Calculated properties

## BaPbHfZrO6 (space group No. 216)
GGA-PBEsol results
energy of mixing from BaPbHf2O6 and BaPbZr2O6 in the Fm-3m structure: -0.274 meV/atom

## Ba2Pb2Hf3ZrO12 (space group No. 115)
GGA-PBEsol results
remark: doubtful: the cell and its end members may not have kept one structure
energy of mixing from BaPbHf2O6 and BaPbZr2O6 in the Fm-3m structure: -0.037 meV/atom

## Ba2Pb2HfZr3O12 (space group No. 115)
DFT-LDA results
remark: doubtful: it includes the strain energy of another functional's geometry
energy of mixing from BaPbHf2O6 and BaPbZr2O6 in the Fm-3m structure: 0.035 meV/atom